{"compound": "bare TiC(100) surface", "system": "reaction RuO4 → RuO2* + O* + O*, 1.21 nm² supercell, gas pressure 10 Pa", "method": "transition-state theory on r2SCAN+rVV10", "remark": "this method missed its lab check on sticking probabilities; a structure isn't fully relaxed; the path was followed in a higher electronic state", "base-10 logarithm of the Arrhenius A factor for reaction from the adsorbed precursor state in s⁻¹ at 250 °C": 13.4, "decadic logarithm of the rate coefficient in s⁻¹ for reaction out of the adsorbed state at 250 °C": 3.1}
{"compound": "a-SiO2 slab with 4.1 surface OH per nm²", "system": "reaction [C7H5O2]* + MoCl5 → Cl* + [C7H5O2]MoCl4 at a full inhibitor layer of benzoic acid (bound by PhCOOH + OH* → C7H5O2* + H2O; 3.4 per nm²), less one molecule per cell,, 1.45 nm² supercell, gas pressure 10 Pa", "method": "transition-state theory on r2SCAN+rVV10", "remark": "not checked against measurements; one patch of a glass that a learned potential made; the slab has a lower form; with estimated vibrations", "base-10 logarithm of the Arrhenius A factor for reaction from the adsorbed precursor state in s⁻¹ at 400 °C": 13.2, "decadic logarithm of the rate coefficient in s⁻¹ for reaction out of the adsorbed state at 400 °C": -3.7}